DFT results

Compound; Space group; Case; Functional; Remark; ΔE_sub [eV]
trichromium silicide; Pm-3n, No. 223; Hf_Cr, 1 in 24; DFT (r2SCAN); -; 1.07
CaCu2O3; Pmmn, No. 59; K_Ca, 1 in 8; SevenNet-0 (machine-learned potential); -; 3.44
wurtzite ZnTe; P63mc; Ag substituting for Zn, 1 in 18; MACE-MPA-0 (machine-learned potential); -; 1.03
In4P2AsSb; Pmm2, No. 25; O_P (site 3 of 3), 1 in 8; vdW-DF2; doubtful: it includes the strain energy of another functional's geometry; -1.56
InGa4Al3As8; Pm; Fe substituting for Ga (site 4 of 4), 1 in 16; BEEF-vdW; doubtful: it includes the strain energy of another functional's geometry; 1.77
alpha-yttrium sulfide fluoride; -; As_S, 1 in 8; MACE-MPA-0+D3(BJ) (machine-learned potential); -; 3.09
Nb2VCN2; P3m1, No. 156; F_C (6-fold site), 1 in 8; GAM; doubtful: it includes the strain energy of another functional's geometry; -1.43
fergusonite YNbO4; C2/c; Ag substituting for Nb, 1 in 4; r²SCAN+rVV10; -; 13.32
gallium(II) selenide; P-6m2, No. 187; Cd_Se (site 2 of 2), 1 in 16; rVV10; doubtful; 2.39
A15 Nb3Al; Pm-3n; Re substituting for Nb, 1 in 24; DFT (PBEsol); -; -0.29
Ag2CuSbSe4; I-42m, No. 121; Mg_Ag, 1 in 8; AM05; doubtful: it includes the strain energy of another functional's geometry; -2.00
Ta2Fe3Ni; R-3m, No. 166; Sn_Ta, 1 in 8; DFT (r2SCAN); doubtful: it includes the strain energy of another functional's geometry; 0.34
Ba4GeP; Fddd, No. 70; Sb_Ge, 1 in 4; DFT-LDA; doubtful: it includes the strain energy of another functional's geometry; -0.62
NiSi2; Fm-3m; Bi substituting for Ni, 1 in 16; hybrid DFT (HSE06); doubtful; 6.78
BaTaSe3; P6_3/mmc, No. 194; K_Ba, 1 in 6; DFT (r2SCAN); -; 1.59
selenium disulfide; P1, No. 1; Ga_Se (site 1 of 2), 1 in 12; TM; doubtful: it includes the strain energy of another functional's geometry; 0.28